First-principles data

r2SCAN gives the (110) surface of CaAgGe2O6 in C2/c (ending in O over Ca) a specific surface energy of 0.63 J m⁻².

r2SCAN+U predicts that a (100)-oriented surface of LuTiO3 perovskite (terminated by 2 O, with Lu beneath) has a specific surface energy of 1.42 J m⁻².

r2SCAN gives a (110)-oriented surface of fcc neptunium dihydride (NpH2-terminated, with NpH2 beneath) a specific surface energy of 1.04 J m⁻².

r2SCAN+rVV10 gives a (101)-oriented surface of digallium pentatelluride in I4/m (Te-terminated, with Ga beneath) a specific surface energy of 0.42 J m⁻².

r2SCAN gives a (001)-oriented surface of Ti4N5 in I4/m (Ti4N5-terminated, with Ti4N5 beneath) a specific surface energy of 1.28 J m⁻².

r2SCAN+U gives a (100)-oriented surface of Ca2Mn3O8 in C2/m (Ca-terminated, with 4 O beneath) a specific surface energy of 1.12 J m⁻².

r2SCAN+rVV10 predicts that the (10-14) surface of TlPrTe2 in R-3m (ending in Te over TlPr) has a specific surface energy of 0.41 J m⁻².

r2SCAN predicts that the (101) surface of NdRuAsO in P4/nmm (ending in As over RuO) has a specific surface energy of 1.40 J m⁻².

r2SCAN gives a (20-1)-oriented surface of ordered W0.25Mo0.75 in C2/m (Mo-terminated, with Mo, W, Mo, Mo, Mo, Mo, W and W beneath) a specific surface energy of 3.73 J m⁻².

r2SCAN gives a (101)-oriented surface of K2HgO2 in I4/mmm (K-terminated, with O beneath) a specific surface energy of 0.40 J m⁻².

r2SCAN gives a (001)-oriented surface of Ru2Si in C2/m (Ru-terminated, with Ru and Si beneath) a specific surface energy of 2.57 J m⁻².

r2SCAN predicts that a (101)-oriented surface of ordered Hf0.2Zr0.8C in I4/mmm (terminated by half a plane of C, with Zr, C, Zr, C and Hf beneath) has a specific surface energy of 3.63 J m⁻².

r2SCAN+U predicts that a (100)-oriented surface of Cr2SnTeO8 in Cmmm (terminated by 2 O, with Cr2SnTeO4 beneath) has a specific surface energy of 1.39 J m⁻².

r2SCAN gives the (110) surface of CsAgF3 in I4/mcm (ending in half a plane of Cs over F) a specific surface energy of 0.39 J m⁻².

r2SCAN predicts that a (010)-oriented surface of monoclinic double perovskite Sr2ScNbO6 (terminated by 2 O, with Sr2ScNbO2 beneath) has a specific surface energy of 1.34 J m⁻².

r2SCAN predicts that a (101)-oriented surface of Ca2Ir2In in Immm (terminated by half a plane of In, with Ca beneath) has a specific surface energy of 1.19 J m⁻².

r2SCAN predicts that a (100)-oriented surface of ordered inverse spinel magnesium gallate in P4_122 (terminated by half a plane of Ga2O4, with MgGa3O4 beneath) has a specific surface energy of 1.72 J m⁻².

r2SCAN+rVV10 predicts that a (20-1)-oriented surface of BiTeS in C2/m (S-terminated, with Te beneath) has a specific surface energy of 0.27 J m⁻².

r2SCAN+rVV10 gives a (110)-oriented surface of bismuth pentafluoride in I4/m (F-terminated, with F and BiF beneath) a specific surface energy of 0.15 J m⁻².

r2SCAN predicts that a (010)-oriented surface of Sr3CuRhO6 in C2/c (Sr2O2-terminated, with Sr beneath) has a specific surface energy of 1.07 J m⁻².

r2SCAN predicts that a (10-14)-oriented surface of ScInF6 in R-3 (terminated by 2 F, with ScInF2 beneath) has a specific surface energy of 0.89 J m⁻².

r2SCAN predicts that a (011)-oriented surface of beta-bismuth trifluoride (F-terminated, with Bi beneath) has a specific surface energy of 0.42 J m⁻².

r2SCAN predicts that a (01-12)-oriented surface of Sc3C in R-3m (Sc-terminated, with ScC beneath) has a specific surface energy of 1.47 J m⁻².

r2SCAN predicts that a (011)-oriented surface of Y2AlSi2 in Immm (terminated by half a plane of Al, with YSi beneath) has a specific surface energy of 1.24 J m⁻².

r2SCAN+rVV10 predicts that a (110)-oriented surface of MgGa2SnAs4 in I-42m (terminated by half a plane of Ga2As2, with MgSnAs2 beneath) has a specific surface energy of 1.06 J m⁻².

r2SCAN+rVV10 predicts that a (010)-oriented surface of Sc(NH3)Br3 in P-1 (Br-terminated, with Br beneath) has a specific surface energy of 0.26 J m⁻².

r2SCAN predicts that the (11-20) surface of ZrV6P4 in P-6m2 (ending in P over 2 V) has a specific surface energy of 2.11 J m⁻².

r2SCAN predicts that a (102)-oriented surface of La3Ag in P4/mmm (La-terminated, with LaAg beneath) has a specific surface energy of 0.69 J m⁻².

r2SCAN+rVV10 gives the (102) surface of C7H6CuMo2N4O7 in P-1 (ending in O over O and OH) a specific surface energy of 0.24 J m⁻².

r2SCAN predicts that the (110) surface of MnSc2Se4 in Fd-3m (ending in half a plane of Sc over Se) has a specific surface energy of 0.87 J m⁻².

r2SCAN predicts that a (110)-oriented surface of La5Ru3Al2 in I2_13 (terminated by half a plane of LaRu, with La beneath) has a specific surface energy of 1.06 J m⁻².

r2SCAN predicts that a (10-11)-oriented surface of BaGe3 in P6_3/mmc (terminated by 2 Ge, with Ba beneath) has a specific surface energy of 0.40 J m⁻².